one Li atom on free-standing monolayer h-BN with a 21.8° tilt boundary of pentagons and heptagons, with N-N bonds, where it lands from above
functional: r2SCAN+rVV10
Li Bader charge: 0.24 e
Hirshfeld spin moment of Li: 0.68 μ_B
total spin magnetic moment: 1 μ_B
r_min(Li–N): 2.24 Å